Calculated properties

Calculations on Ni2Mn3O8 (Pmn21) with r²SCAN+U yield a me* (DOS) of 1.7 mₑ, a Nc at 300 K of 5.7e+19 per cm³, an energy offset of the next same-spin conduction band of 0.00 eV, an energy separation to the opposite-spin conduction band minimum of 0.55 eV, a hole effective mass of 8.9 mₑ and a m*_DOS,h of 11 mₑ.